PBEsol run on N6WZr5 (space group C2/m, No. 12) finished: density of states within about 0.4 eV of the Fermi energy = 0.370 states/eV per atom
GFN1-xTB (tight binding) run on hcp Pd (space group P63/mmc), +2% biaxial strain in the (10-10) plane finished: energy relative to the unstrained structure = 1.795 meV per atom, average in-plane stress (tensile positive) = 2.492 GPa
AM05 run on NbW2Mo (space group P2/m), +1% biaxial strain in the (001) plane finished: cell volume per atom = 16.0 Å³ per atom
PBE run on Sc2AlN3 (space group P-3m1) finished: G_VRH = 143.9 GPa, isotropic Young's modulus in the Voigt–Reuss–Hill (VRH) scheme = 351.9 GPa, single-crystal elastic constant C11 = 423.8 GPa, single-crystal elastic constant C12 = 120.3 GPa, single-crystal elastic constant C13 = 87.45 GPa
GLLB-SC run on MoO6Te (space group P4/mbm, No. 127), at a pressure of 5 GPa (remark: doubtful) finished: mh* (harmonic average over directions) = 2.047 mₑ
PBEsol run on CoIrPtRuSi8 (space group Pmm2, No. 25), +1.2% equibiaxial strain in (001) finished: distance from Pt to its farthest first-shell neighbor = 2.551 Å
HSE06+D3(BJ) run on ClCuLuN (space group P3m1, No. 156) finished: calculated smallest direct gap = 3.824 eV
r2SCAN run on CoFe2Rh (space group P4/mmm, No. 123) finished: magnetic moment = 2.32 μB/atom
r2SCAN run on TaW3 (space group Pm-3n), +2% biaxial strain in the (110) plane finished: density of states within about 0.2 eV of the Fermi energy = 0.667 states/eV per atom
PBE run on HfNbTi2O8 (space group P-4m2) finished: calculated density = 6.454 g cm⁻³, mean nearest-neighbour distance = 1.972 Å, a = 3.493 Å, c = 10.44 Å, ⟨d⟩ from the Nb site to its 4 NNs = 1.959 Å
HSE06@PBE run on PbHgS2 (space group R3m), at 4.5 GPa finished: calculated smallest direct gap = 1.781 eV
SCAN run on BNi3 (space group Pnma, No. 62) (remark: doubtful: it includes the strain energy of another functional's geometry) finished: formation energy = -0.24 eV/atom; vs observed: formation enthalpy -88.9 kJ/mol, or -0.23 eV/atom (orthorhombic, 298 K)
CHGNet 0.3.0 (machine-learned potential) run on Pd2CuAl (space group P-6m2), at 4 GPa finished: cell volume per atom = 14.1 Å³ per atom
PBE+SOC run on As2BaCoFe (space group I-4m2, No. 119), -1% equibiaxial strain in (001) finished: density of states within about 0.2 eV of the Fermi energy = 0.551 states/eV per atom
PBEsol+D3 run on Bi4O4TeSe (space group Cmmm) (remark: doubtful: it includes the strain energy of another functional's geometry) finished: formation energy = -1.00 eV/atom
MACE-MPA-0 (machine-learned potential) run on double perovskite Ba2NbO6Sc finished: bulk modulus = 145 GPa
PBEsol run on Ag3Cu2NiSn2 (space group Pm, No. 6) finished: formation energy = 0.02 eV/atom
PBEsol run on OSSn (space group P213, No. 198) (remark: doubtful) finished: cell volume per atom = 15.6 Å³ per atom
rVV10 run on C2Ge2Si3Zr (space group P3m1, No. 156) finished: formation energy = 0.17 eV/atom
PBE run on LaAgTa2O7 (space group I-4m2), -3% uniaxial strain along [110] finished: CBM effective mass = 0.52 mₑ
SevenNet-0 (machine-learned potential) run on Mg3SSe2 (space group I-4m2) finished: bulk modulus = 48 GPa
PBEsol run on Cu3TaSe2S2 (space group Cmm2) finished: a = 7.673 Å, b-axis length = 7.935 Å, c = 5.513 Å, calculated density = 5.874 g cm⁻³, mean nearest-neighbour distance = 2.343 Å, shortest center-to-vertex distance in the Se coordination polyhedron = 2.438 Å
r2SCAN run on BaO6SrZr2 (space group Cmmm, No. 65) finished: ΔE relative to Amm2 = -3.00 meV per atom
r2SCAN run on Ru3Si (space group Fm-3m, No. 225) finished: magnetic moment = 0.76 μB/atom